Relaxed structures from a DFT study of these cases:
- a 2-atom Co cluster on Si(100)-(2×1), with one Cl on each dimer atom
- a single Co adatom on Si(100)-(2×1), with one Cl on each dimer atom
- a 3-atom Co cluster on Si(100)-(2×1), with one Cl on each dimer atom

They can include metastable forms and reference structures, such as a clean host or a free molecule. Learned potentials proposed many of the starting structures, and made any amorphous part.

A slab (Cl8Co3H16Si56, net moment 3 μB), relaxed in r2SCAN+rVV10 with the first 32 atoms held:
83
Lattice="10.8715 0 0 0 10.8715 0 0 0 29.4" pbc="T T F"
H 0.806 0.807 2.004
H 6.24 0.805 2
H 1.913 1.914 2.004
H 7.35 1.915 2
H 3.524 3.525 2.004
H 8.958 3.523 2
H 4.631 4.632 2.004
H 10.068 4.633 2
H 0.804 6.241 2
H 6.241 6.242 2.004
H 1.914 7.351 2
H 7.349 7.35 2.004
H 3.522 8.959 2
H 8.959 8.96 2.004
H 4.632 10.069 2
H 10.066 10.068 2.004
Si 0 0.001 2.927
Si 5.436 0.001 2.927
Si 2.718 2.719 2.927
Si 8.154 2.719 2.927
Si 0 5.437 2.927
Si 5.436 5.437 2.927
Si 2.718 8.155 2.927
Si 8.154 8.155 2.927
Si 4.077 1.36 4.286
Si 9.513 1.36 4.286
Si 1.359 4.078 4.286
Si 6.795 4.078 4.286
Si 4.077 6.796 4.286
Si 9.513 6.796 4.286
Si 1.359 9.514 4.286
Si 6.795 9.514 4.286
Si 5.448 2.696 5.637
Si 10.855 2.73 5.648
Si 2.699 5.447 5.636
Si 8.171 5.435 5.631
Si 5.429 8.177 5.634
Si 2.729 10.86 5.646
Si 8.142 0.015 5.655
Si 0.019 8.134 5.65
Si 4.071 4.069 6.93
Si 6.808 6.812 6.936
Si 1.343 1.342 6.962
Si 9.516 4.104 7.041
Si 4.104 9.532 7.043
Si 9.535 9.523 6.963
Si 6.77 1.349 7.066
Si 1.351 6.767 7.061
Si 5.443 5.435 8.232
Si 10.813 0.052 8.316
Si 2.707 2.712 8.26
Si 8.166 8.174 8.277
Si 8.087 2.798 8.384
Si 2.786 8.107 8.369
Si 5.419 0.005 8.496
Si 0.002 5.411 8.481
Si 9.431 1.501 9.73
Si 6.701 4.152 9.732
Si 4.15 6.717 9.693
Si 9.446 6.833 9.732
Si 3.969 1.418 9.758
Si 1.392 3.956 9.755
Si 6.851 9.458 9.755
Si 1.605 9.318 9.932
Co 0.02 10.809 10.514
Si 4.891 3.239 10.944
Si 3.18 4.951 10.914
Si 7.642 5.939 10.945
Si 5.929 7.642 10.938
Si 10.53 8.53 10.922
Si 8.519 10.611 10.942
Si 2.209 0.439 10.982
Si 0.419 2.202 11.014
Co 1.202 9.417 12.362
Co 9.806 9.782 12.577
Cl 2.668 5.544 12.827
Cl 2.984 0.016 12.948
Cl 0.005 2.798 12.945
Cl 5.38 2.819 12.903
Cl 8.169 5.483 12.884
Cl 5.434 8.116 12.884
Cl 7.896 0.24 12.974
Cl 0.167 9.37 14.389

A slab (Cl8Co3H16Si56, net moment 1 μB), relaxed in r2SCAN+rVV10 with the first 32 atoms held:
83
Lattice="10.8715 0 0 0 10.8715 0 0 0 29.4" pbc="T T F"
H 0.806 0.807 2.004
H 6.24 0.805 2
H 1.913 1.914 2.004
H 7.35 1.915 2
H 3.524 3.525 2.004
H 8.958 3.523 2
H 4.631 4.632 2.004
H 10.068 4.633 2
H 0.804 6.241 2
H 6.241 6.242 2.004
H 1.914 7.351 2
H 7.349 7.35 2.004
H 3.522 8.959 2
H 8.959 8.96 2.004
H 4.632 10.069 2
H 10.066 10.068 2.004
Si 0 0.001 2.927
Si 5.436 0.001 2.927
Si 2.718 2.719 2.927
Si 8.154 2.719 2.927
Si 0 5.437 2.927
Si 5.436 5.437 2.927
Si 2.718 8.155 2.927
Si 8.154 8.155 2.927
Si 4.077 1.36 4.286
Si 9.513 1.36 4.286
Si 1.359 4.078 4.286
Si 6.795 4.078 4.286
Si 4.077 6.796 4.286
Si 9.513 6.796 4.286
Si 1.359 9.514 4.286
Si 6.795 9.514 4.286
Si 5.47 2.685 5.637
Si 10.82 2.77 5.631
Si 0.034 8.12 5.637
Si 5.443 8.148 5.633
Si 2.752 10.838 5.638
Si 8.124 0.029 5.66
Si 8.163 5.428 5.658
Si 2.691 5.467 5.66
Si 1.339 1.381 6.822
Si 4.128 4.1 6.9
Si 9.491 9.463 6.9
Si 6.797 6.794 6.98
Si 4.119 9.472 7.046
Si 6.777 1.369 7.115
Si 9.491 4.1 7.1
Si 1.351 6.814 7.115
Si 2.766 2.877 8.271
Si 5.434 5.422 8.299
Si 8.169 8.158 8.299
Si 10.714 10.826 8.271
Si 8.089 2.785 8.51
Si 10.805 5.501 8.51
Si 2.777 8.144 8.487
Si 5.447 10.814 8.487
Co 1.462 1.258 8.979
Si 3.634 0.876 9.665
Si 9.54 1.39 9.693
Si 1.329 4.051 9.693
Si 1.844 9.957 9.665
Si 6.642 4.125 9.839
Si 4.112 6.67 9.781
Si 9.466 6.95 9.839
Si 6.921 9.479 9.781
Co 2.784 2.636 10.614
Co 0.084 10.807 10.614
Si 7.618 5.973 11.005
Si 5.915 7.676 10.958
Si 0.486 2.234 11.106
Si 3.132 4.953 11.11
Si 8.638 10.46 11.109
Si 4.838 3.259 11.151
Si 10.333 8.753 11.15
Si 2.126 0.594 11.594
Cl 10.492 3.103 12.768
Cl 5.383 8.208 12.872
Cl 7.955 0.133 12.971
Cl 5.558 2.815 13.024
Cl 2.587 5.636 12.971
Cl 8.011 5.58 12.983
Cl 10.777 8.032 13.023
Cl 2.754 10.841 13.443

A slab (Cl8Co3H16Si56, net moment 1 μB), relaxed in PBEsol with the first 32 atoms held:
83
Lattice="10.8715 0 0 0 10.8715 0 0 0 29.4" pbc="T T F"
H 0.806 0.807 2.004
H 6.24 0.805 2
H 1.913 1.914 2.004
H 7.35 1.915 2
H 3.524 3.525 2.004
H 8.958 3.523 2
H 4.631 4.632 2.004
H 10.068 4.633 2
H 0.804 6.241 2
H 6.241 6.242 2.004
H 1.914 7.351 2
H 7.349 7.35 2.004
H 3.522 8.959 2
H 8.959 8.96 2.004
H 4.632 10.069 2
H 10.066 10.068 2.004
Si 0 0.001 2.927
Si 5.436 0.001 2.927
Si 2.718 2.719 2.927
Si 8.154 2.719 2.927
Si 0 5.437 2.927
Si 5.436 5.437 2.927
Si 2.718 8.155 2.927
Si 8.154 8.155 2.927
Si 4.077 1.36 4.286
Si 9.513 1.36 4.286
Si 1.359 4.078 4.286
Si 6.795 4.078 4.286
Si 4.077 6.796 4.286
Si 9.513 6.796 4.286
Si 1.359 9.514 4.286
Si 6.795 9.514 4.286
Si 5.476 2.679 5.633
Si 10.82 2.771 5.624
Si 0.04 8.115 5.633
Si 5.442 8.149 5.63
Si 2.753 10.837 5.639
Si 8.125 0.029 5.656
Si 8.162 5.428 5.655
Si 2.69 5.465 5.655
Si 1.337 1.382 6.813
Si 4.132 4.099 6.888
Si 9.492 9.459 6.889
Si 6.795 6.796 6.974
Si 4.12 9.471 7.047
Si 6.781 1.362 7.11
Si 9.494 4.097 7.088
Si 1.357 6.809 7.11
Si 2.772 2.871 8.262
Si 5.432 5.423 8.293
Si 8.168 8.159 8.293
Si 10.719 10.818 8.262
Si 8.093 2.784 8.491
Si 10.807 5.497 8.491
Si 2.782 8.135 8.484
Si 5.455 10.809 8.484
Co 1.442 1.277 8.974
Si 3.63 0.877 9.637
Si 1.842 9.96 9.637
Si 9.549 1.403 9.687
Si 1.316 4.042 9.686
Si 6.645 4.117 9.816
Si 4.11 6.656 9.785
Si 9.474 6.946 9.816
Si 6.934 9.481 9.785
Co 2.78 2.635 10.607
Co 0.085 10.811 10.608
Si 5.928 7.662 10.944
Si 7.625 5.965 10.973
Si 0.489 2.231 11.116
Si 4.849 3.233 11.114
Si 3.135 4.929 11.104
Si 10.358 8.742 11.114
Si 8.662 10.455 11.104
Si 2.132 0.587 11.591
Cl 10.511 3.077 12.801
Cl 8.028 5.562 12.95
Cl 5.433 8.158 12.88
Cl 7.99 0.078 12.987
Cl 5.605 2.761 12.969
Cl 2.64 5.6 12.987
Cl 10.828 7.986 12.969
Cl 2.792 10.798 13.421

A slab (Cl8Co3H16Si56, net moment 1 μB), relaxed in rev-vdW-DF2 with the first 32 atoms held:
83
Lattice="10.8715 0 0 0 10.8715 0 0 0 29.4" pbc="T T F"
H 0.806 0.807 2.004
H 6.24 0.805 2
H 1.913 1.914 2.004
H 7.35 1.915 2
H 3.524 3.525 2.004
H 8.958 3.523 2
H 4.631 4.632 2.004
H 10.068 4.633 2
H 0.804 6.241 2
H 6.241 6.242 2.004
H 1.914 7.351 2
H 7.349 7.35 2.004
H 3.522 8.959 2
H 8.959 8.96 2.004
H 4.632 10.069 2
H 10.066 10.068 2.004
Si 0 0.001 2.927
Si 5.436 0.001 2.927
Si 2.718 2.719 2.927
Si 8.154 2.719 2.927
Si 0 5.437 2.927
Si 5.436 5.437 2.927
Si 2.718 8.155 2.927
Si 8.154 8.155 2.927
Si 4.077 1.36 4.286
Si 9.513 1.36 4.286
Si 1.359 4.078 4.286
Si 6.795 4.078 4.286
Si 4.077 6.796 4.286
Si 9.513 6.796 4.286
Si 1.359 9.514 4.286
Si 6.795 9.514 4.286
Si 5.471 2.684 5.646
Si 10.822 2.769 5.64
Si 0.035 8.12 5.646
Si 5.443 8.148 5.645
Si 2.751 10.84 5.65
Si 8.127 0.027 5.67
Si 8.161 5.43 5.669
Si 2.693 5.463 5.67
Si 1.337 1.381 6.841
Si 4.13 4.098 6.922
Si 9.493 9.461 6.922
Si 6.796 6.795 7.002
Si 6.781 1.368 7.129
Si 9.492 4.098 7.114
Si 1.351 6.81 7.129
Si 4.118 9.473 7.066
Si 2.759 2.886 8.305
Si 5.434 5.42 8.333
Si 8.17 8.156 8.333
Si 10.704 10.832 8.306
Si 8.089 2.787 8.53
Si 10.804 5.502 8.53
Si 2.777 8.135 8.51
Si 5.456 10.814 8.51
Co 1.477 1.242 9.003
Si 3.645 0.854 9.713
Si 9.521 1.394 9.75
Si 1.325 4.07 9.749
Si 1.866 9.946 9.714
Si 4.11 6.669 9.822
Si 6.921 9.48 9.822
Si 6.648 4.121 9.876
Si 9.47 6.943 9.876
Co 2.79 2.624 10.67
Co 0.095 10.801 10.669
Si 5.912 7.679 11.003
Si 7.62 5.971 11.051
Si 0.472 2.247 11.151
Si 4.851 3.252 11.2
Si 3.13 4.959 11.166
Si 10.339 8.74 11.199
Si 8.632 10.46 11.166
Si 2.125 0.594 11.688
Cl 10.496 3.089 12.857
Cl 5.375 8.216 12.93
Cl 8.017 5.574 13.042
Cl 7.953 0.112 13.052
Cl 5.586 2.807 13.082
Cl 2.607 5.638 13.051
Cl 10.784 8.005 13.082
Cl 2.753 10.836 13.552
